clean Al(111) surface, band of the bend of CH bonded to two C (mixed with the C-C stretch of CH bonded to two C; bend of CH bonded to two C and Ru; the highest in wavenumber of 6 such; one mode per cell) at the reacting site after the step RuCp2 → Ru(C5H5)* + C5H5*, 1.1 nm² cell; r²SCAN+rVV10 (remark: not checked against measurements; the product may have lower forms); IIR per cell (E ⊥ surface): 0.0 km/mol
clean W(110) surface, band of the in-plane vibration of H bonded to three W (mixed with the up-and-down vibration of H bonded to three W; the higher in wavenumber of 2 such; one mode per cell) at the reacting site after the step EtSH → SEt* + H* (EtSH dissociates at a bond to H), 1.1 nm² cell; rev-vdW-DF2 (remark: not checked against measurements; the product may have lower forms); IIR per cell (E ⊥ surface): 0.1 km/mol
α-As₂Te₃ (space group C2/m, no. 12), Mn substitutional on As (Mn_As), on the 4i site with 6 Te neighbours at a mean 2.88 Å, with the pure elements as reservoirs; rev-vdW-DF2 with HSE06 band edges (remark: not checked against measurements); formation energy for EF in the middle of the band gap: -0.47 eV; most stable charge state with the Fermi level at midgap: 1 e
O vacancy close to the GaN(1-100)/SiO₂ interface, 5.4 Å into the amorphous SiO2 from interface 1, at a site bonded to 2 Si; TASK (remark: one site in one model; one charge is only metastable; the same calculation in HSE06 missed its lab check); trap energy ET − EV for the +1/0 transition, with respect to the GaN valence band: -0.20 eV
a free-standing (111) film of 6 cation layers cut from monoclinic (P21/c) HfO2, bare, doped with 2 Y for Hf and 1 O vacancy per 49 Å² cell, dopants in the middle layers; LDA on r²SCAN+rVV10 geometries (remark: not checked against measurements); E_sol (from bixbyite Y₂O₃, releasing m-HfO₂): 0.712 eV per Y; magnitude of the doping-induced change in the vacuum-level step: 0.23 eV
amorphous InGaZnO4, reaction Ga-O + CH3OH → Ga-OCH3 + H-O of one molecule with one Ga-O bond, at one 1.84 Å bond picked for a low product, with the attacked Ga bonded to 4 O, and the leaving O to 2 Ga and 1 Zn at angles of 111° and 123° to the bond; r²SCAN on r²SCAN+rVV10 geometries (remark: not checked against measurements; a learned potential made the glass; other bonds change too; the search is unsure in glasses with a metal); energy of the unreacted molecule adjacent to the bond vs. the isolated molecule and guest-free glass: 0.92 eV
low-cristobalite SiO₂(101) (single-silanol coverage: 4.9 nm⁻²), band of the Si-O stretch of OH bonded to Ru and Si (one mode per cell) at the reacting site after the step O-H* + Ru(EtCp)(dmpd) → O-Ru(dmpd)* + EtCpH (dmpd = 2,4-dimethylpentadienyl), 1.6 nm² cell; r²SCAN+rVV10 (remark: not checked against measurements; the product may have lower forms); IIR per cell (E ⊥ surface): 34 km/mol
α-AlF₃(01-12) plus one AlF₃ unit, ligand transfer F* + Hhfac → hfac* + HF, which hands hfac to the added Al atom (originally bonded to 5 F), 1.92 nm² cell; ωB97M-V//r²SCAN+rVV10 (remark: r2SCAN+rVV10 missed its lab check on barriers; a higher saddle may lie on the way; a lower path may exist; the barrier may be largely the molecule's release from another site; the product has a lower form); overall barrier including desorption (largest rise from any state to a later one): 2.29 eV
gaseous NbFCl3, name: trichlorofluoroniobium; binary-encounter-Bethe (BEB) theory on G0W0 levels//ωB97X-D3(BJ) (remark: not checked against measurements); maximum total electron-impact ionization cross section: 15.5 Å²; electron energy at the peak of the ionisation cross section: 75 eV
unsupported (011) nanosheet comprising 8 cationic layers of orthorhombic Pca21-Hf₀.₅Zr₀.₅O₂, polar axis c, Hf and Zr in alternate planes, 1×2 cell, with 3 × (OH⁻ added on the positive face and H⁺ added on the negative face) per 75 Å² cell; one-shot HSE06 on r²SCAN+rVV10 orbitals and geometries (remark: this method missed its lab check; it may have no barrier to the lower form; sensitive to the arrangement of H; only metastable; the k-mesh can miss a band edge); depth of the bulk valence band maximum below the vacuum level of the positive polar face: 7.29 eV; ionisation energy I from bulk Ev at the surface with negative bound charge: 7.47 eV
HfN (space group Fm-3m, no. 225), Fe impurity, rich limits set by the pure elements or spontaneous vacancies, ignoring other compounds; PBEsol on r²SCAN geometries (remark: not checked against measurements); equilibrium activation energy for diffusion by the interstitial mechanism, relative to its most stable site (Hf-rich limit): 4.46 eV; equilibrium activation energy for diffusion by the interstitial mechanism, relative to its most stable site (N-rich limit): 6.04 eV
Ni₃Si (space group Pm-3m, no. 221), Ar at a vacancy trap on the Si sublattice, Ar next to 12 Ni; DFT-r2SCAN; q_Bader(Ar): -0.18 e; V_Bader(Ar): 13.3 Å3
hydroxylated monoclinic HfO2(-111), with 2.3 terminal OH and 2.3 bridging OH per nm², W atom (bonded to 4 N, and to O of the surface) of intact adsorbed W(NtBu)2(NMe2)2, coverage 0.57 per nm²; PBEsol ΔSCF on r²SCAN+rVV10 geometries (remark: its lab check passed, but had no case like this; its calibration, in a metal, may not carry over; at best metastable, as a reacted form is lower; less sure for a transition metal in a compound); W 4f7/2 core ionization energy (relative to the vacuum level of the surface with no adsorbate, calibrated using one experimental peak): 38.21 eV
first-order saddle point on the gas-phase protolysis pathway from Pt(CH₃)₂(CO)₂ + HCOOH to Pt(HCOO)(CH₃)(CO)₂ + CH₄, singlet path; ωB97X-D3(BJ); length of the forming H–C bond: 1.26 Å; Mayer bond index for the forming H-C bond: 0.57
bixbyite In2O3 (space group Ia-3), Sn on In's site next to a vacancy of O, on the In site with 6 O neighbours at a mean 2.19 Å, net spin 0 μB at charge +3 and 1 μB at charge +2; DFT-HSE06 (remark: one charge is never the lowest (negative U); the pair isn't bound at some charges; such values missed their lab check); reorganisation energy λ for q = +3, starting at the q = +2 equilibrium geometry: 0.57 eV; Huang–Rhys factor S for relaxation in charge state +3 from the geometry of charge state +2: 16; effective phonon energy at charge +3, +3/+2 configuration coordinate: 26 meV; effective phonon energy at charge +2, +3/+2 configuration coordinate: 18 meV
decomposition of surface-bound CH₃NCH to surface-bound CH₂NCH and hydrogen adatom on Pt(111); rev-vdW-DF2; C-H separation at the saddle point for the dissociating bond: 1.62 Å; ν_imag of the transition state (magnitude, slab frozen): 788 1/cm; q_Bader(ads) at the TS: -0.05 e; ΔE_ZPE‡ for the forward reaction: -0.18 eV
amorphous SiO2 between TiN(001) electrodes with 1.7 more O per nm², N atom (bonded to 6 Ti at 2.05 to 2.20 Å; bonded to the added Ti; in the electrode's outer plane) at Ti on Si's site (2.1 Å into the amorphous SiO2 from the electrode's outer plane) in a stack; r²SCAN ΔSCF (remark: atoms' shifts narrowly missed their lab check; one small model of the interface); ΔEB(N 1s) relative to the same atom in the defect-free system: 0.04 eV
amorphous oxide of Ga and Zn in the atomic ratio 1:5, O atom (bonded to 1 Ga and 3 Zn at 1.88 to 2.12 Å), defect-free, quenched sample 3; LAK on r²SCAN geometries (remark: such values missed their lab check; a learned potential made the glass; the sign means little, as η is near 1); ¹⁷O QCC (C_Q): -2.34 MHz
vacant O site near the interface of orthorhombic-phase Hf₀.₅Zr₀.₅O₂(100) on amorphous Al₂O₃, 5.9 Å into the orthorhombic Hf0.5Zr0.5O2 from interface 1, total charge +1, reaction: H in the O vacancy → the vacancy + H on a nearby anion; DFT-r2SCAN (remark: one path at one site in one model; the end is hardly a minimum; not checked against measurements); reverse barrier: 0.03 eV; energy of the final state relative to the initial state: 2.90 eV
clean rutile TiO₂ (110) surface, ordered monolayer of the phosphonic acid C11H23O3P (R-PO(OH)2 → RPO3H* + H*, R = undec-10-enyl, H* on a surface anion), 5.23 molecules per nm², 2 per cell; rev-vdW-DF2 (remark: this kind of calculation missed its lab check; sensitive to the slab's thickness; such tilts were far too large; not every molecule is bonded to the surface; protons moved, so the layer isn't quite the equation's product); average angle between the molecular tails and the surface normal: 23.5 degrees
amorphous oxide of In and Ga in the atomic ratio 1:5, Ga atom (neighbours O at 1.87, 1.89 and 1.94 Å; nearest metal Ga at 3.00 Å; 1.69 Å from the defect) with the most spin in its sphere at an O vacancy with one H 2.1 Å away (charge 0; as H on metal; the missing O was bonded to 3 Ga; the metals nearest to the vacant site are Ga at 1.7 Å, Ga at 2.2 Å, Ga at 2.4 Å, Ga at 3.2 Å and Ga at 3.4 Å); DFT-r2SCAN (remark: a learned potential made the glass; this form is never the stable one in HSE06); local s spin magnetization inside the PAW sphere: 0.197 electrons; p-electron spin moment of the atom within its PAW sphere: 0.130 electrons; spin-up minus spin-down d occupation in the atom's PAW sphere: 0.001 electrons
unsupported (100) nanosheet comprising 6 cationic layers of orthorhombic Pca21-HfO₂, polar axis c, 1×2 cell, bare, doped with 2 Sm for Hf and 1 O vacancy per 51 Å² cell, dopants in the second cation layer; one-shot HSE06 on r²SCAN+rVV10 orbitals and geometries (remark: the same calculation in r2SCAN+rVV10 missed its lab check; the doped film is only metastable with the dopants in the middle; includes a rearrangement of a face with the dopants in the middle); Sm segregation energy relative to the central layer of the film, negative for favorable segregation: -0.132 eV per Sm
AlN (10-10) face with all top aluminum sites singly occupied by OH and all top nitrogen sites singly occupied by hydrogen, C atom (bonded to 3 H and N; one of 8 alike) of intact adsorbed Hf(NMe2)4, coverage 1.08 per nm²; HSE06 ΔSCF on r²SCAN+rVV10 geometries (remark: not checked against measurements; the surface is metastable, as it has a lower form; at best metastable, as a reacted form is lower); C 1s binding-energy shift relative to gas-phase Hf(NMe2)4 (C bonded to 3 H and N), averaged over 8 atoms of this kind: -0.96 eV
amorphous In-Ga-Zn-O (In:Ga:Zn = 10:1:1), O atom (bonded to 2 In and 1 Zn; to 3 In and 1 Zn without the defect; 2.72 Å from the defect) at interstitial H (charge -1; as H on metal; nearest metals In at 1.9 Å, In at 2.0 Å, Zn at 2.5 Å, In at 3.0 Å and In at 3.6 Å); DFT-r2SCAN (remark: such values missed their lab check; a learned potential made the glass; usually not the lowest form at this charge); ¹⁷O QCC (C_Q): 3.22 MHz; quadrupolar asymmetry: 0.68
W-site Cr next to a Se-site O in an unsupported 2H-WSe₂ monolayer; dielectric-dependent range-separated hybrid r²SCAN (remark: a charge is only barely stable); maximum stable charge state: 1 e
Si(OH)₃-OGe(OH)₃ (SiGe-oxide cluster model), Si-O bond hydrolysis (aq), NH₃-assisted, 3 further explicit waters, etchant at 1 mol/L, associative path; ωB97M-V/C-PCM//B3LYP-D4 (remark: this method missed its lab check); reactant-complex free energy at 25 °C, referenced to the free reactants: 2.0 kJ mol⁻¹; G_rel of the Si–O bond-forming, H-transfer transition state TS1 (25 °C, zero at separated reactants): 51.6 kJ mol⁻¹; G_rel of the intermediate (adduct, 25 °C, separated reactants as reference): 30.2 kJ mol⁻¹; relative free energy of TS2 at 25 °C (Si-O cleavage, separated reactants taken as zero): 61.0 kJ mol⁻¹; Gibbs free energy change from the separated reactants to the product complex at 25 °C: 21.3 kJ mol⁻¹
Si(OH)₃–GeH₃ + H2O (aqueous Si–Ge cleavage assisted by NH₃, SiGe cluster model), 3 further explicit waters, etchant at 1 mol/L, associative path; ωB97M-V/C-PCM//B3LYP-D4 (remark: this method missed its lab check; ωB97M-V's barriers for Ge and SiGe are far above those from measured etch rates); Gibbs free energy barrier at 25 °C (largest rise from the reactants or any preceding minimum): 58.5 kJ mol⁻¹; log10(k_Eyring/s⁻¹) per bond at 25 °C with 1 mol/L etchant: 2.5
Ti₃SiC₂ (space group P6₃/mmc, no. 194), Au substitutional on Ti (Au_Ti), the lowest of the inequivalent sites; optB86b-vdW on r²SCAN geometries (remark: not checked against measurements); dissolution energy of Au with elemental bulk Au and Ti as reference states: 4.33 eV
Pt-for-Nb substitution in amorphous Ni₆₀Nb₄₀, mean over sites; DFT-r2SCAN (remark: a learned potential made the glass); net atomic charge of Pt from Bader analysis: -1.11 e; Pt Bader volume: 20.0 Å3; Pt magmom: 0 μ_B; NN distance around Pt: 2.62 Å
amorphous In-Ga-Zn-O (In:Ga:Zn = 4:1:1), In atom (bonded to 5 O; to 6 O without the defect; 2.89 Å from the defect) at an O vacancy holding one H (charge +1; as H on metal; the missing O was bonded to 3 In; nearest metals In at 2.1 Å, In at 2.2 Å, In at 2.9 Å, In at 3.7 Å and In at 3.7 Å); HSE06 on r²SCAN geometries (remark: such values missed their lab check, which had only other elements; a learned potential made the glass); quadrupole coupling constant C_Q of ¹¹⁵In: -296 MHz
an extra Ag atom in phosphosilicate glass with one P to eight Si, charge +1, mean over cells; PBEsol on r²SCAN geometries (remark: not checked against measurements; the glass is a bond-switching model); barrier for 10 Å migration out of its deepest site: 1.00 eV
decomposition of AlI₃* to AlI₂* + I* over Al/Co-terminated CoAl(110) in the presence of coadsorbed PF₃ (3.3 nm⁻²), 0.91 nm² cell; harmonic transition-state theory on RPBE//rev-vdW-DF2 (remark: the layer rearranges into a higher form than its reference, and a lower one may exist; may be too fast, as any rise to the separated fragments isn't counted); log10 of the reactive sticking coefficient at 300 °C, neglecting site blocking by the layer: -11.4